First-principles data

crystal, space group, system, method, remark, result
ScF3(100) surface at its five-coordinated site, -, "ligand transfer F* + Al(CH3)3 → CH3* + AlF(CH3)2, which hands CH3 to a top Sc atom (originally bonded to 5 F), 1.62 nm² cell", ωB97M-V//r²SCAN+rVV10, not checked against measurements, adsorption energy before reaction (negative if bound) -1.90 eV; reaction energy (from the separated reactants to the separated products) 0.65 eV
C1 Si1, P63mc, "V substituting for Si at an a-type threading edge dislocation (TED), 4H polytype, Burgers vector 1/3⟨11-20⟩, line along [0001], glide plane (1-100), lowest core structure found, one defect per 10.1 Å of line", r2SCAN meta-GGA, an electronic state is unsure, "distance from V to its nearest atom (at the core, charge -1) 1.86 Å; Löwdin charge of V (at the core, charge -1) 0.99 e; Hirshfeld moment of V (at the core, charge -1) 1.40 μB; distance of its best site from the core's centre (charge -1) 0.8 Å; excess Voronoi volume of its best site in the clean core (charge -1) 36.3 %"
zincblende GaAs, F-43m, "H–S defect pair (H_i–S_As), net spin 0 μB at charge +2 and 1 μB at charge +1, in a metastable form at charge +2", HISS, one charge is never the lowest (negative U); the pair isn't bound at some charges; such values missed their lab check, vertical emission energy if radiative (electron capture at charge +2) 0.37 eV; vertical photoionization energy (hole release from charge +2) 1.35 eV
amorphous In-Ga-Zn oxide (In:Ga:Zn = 1:1:2), -, "Zn atom (bonded to 5 O; to 4 O without the defect; 2.41 Å from the defect) at interstitial H (charge +1; as a hydroxyl; nearest metals Zn at 2.4 Å, Zn at 2.4 Å, Zn at 2.5 Å, In at 2.7 Å and Zn at 2.8 Å)", HSE06 on r²SCAN geometries, such values missed their lab check; a learned potential made the glass; includes a lasting rearrangement of the glass, quadrupole coupling C_Q of ⁶⁷Zn -9.1 MHz
hexagonal La2O3, P-3m1, "Ni on La's site, net spin 1 μB at charge -2 and 0 μB at charge -3", DD-r²SCAN, "it has rearranged away from the named sites; a lower electronic state was found; the carrier changes its orbital on the way; the host also self-traps holes; such barriers missed their lab check, and real ones can be far lower", Marcus capture barrier (hole capture at charge -3) 2.49 eV
the reaction Rh(EtCp)(chd)* + O* → Rh(cyclo[CH2CHCHCHCHCH])(EtCp)* + OH* on Rh(111) precovered with 7.6 O per nm², -, "1.57 nm² cell, chd: 1,3-cyclohexadiene", harmonic transition-state theory on RPBE//rev-vdW-DF2, "the layer rearranges into a lower form than its reference; includes a transfer of charge that depends on the cell, and is probably overstated; the layer has a lower arrangement that the search missed; the search may have missed a lower arrangement of the layer; may be too fast, as any rise to the separated fragments isn't counted", "log10 of the forward rate constant in s⁻¹ (200 °C, per site at unit coverages) 5.7; log10 of the forward rate constant in s⁻¹ (300 °C, per site at unit coverages) 6.9; log10 of the forward rate constant in s⁻¹ (400 °C, per site at unit coverages) 7.8"
clean TiN(100), -, "surface Ti atom (bonded to 5 N, and to In of the adsorbate; 0.1 Å below the adsorbate-free surface's top heavy atom) beside the adsorbed product of the step InMe3 → InMe2* + Me*, coverage 0.86 per nm²", r²SCAN ΔSCF on r²SCAN+rVV10 geometries, "its lab check passed, but had no case like this; the product may have lower forms", core-level Ti 2p3/2 binding-energy shift (relative to the substrate's own line) 0.04 eV; initial-state part of the Ti 2p3/2 shift (relative to the substrate's own line) -0.03 eV; final-state (screening) part of the Ti 2p3/2 shift (relative to the substrate's own line) 0.07 eV
amorphous indium-zinc oxide (1:3 In:Zn), -, "O atom (bonded to 1 In and 3 Zn; 3.75 Å from the defect) at interstitial H (charge +1; as a hydroxyl; nearest metals Zn at 2.4 Å, Zn at 2.4 Å, Zn at 2.6 Å, Zn at 2.6 Å and In at 2.6 Å)", LAK on r²SCAN geometries, such values missed their lab check; a learned potential made the glass, quadrupole coupling C_Q of ¹⁷O 1.53 MHz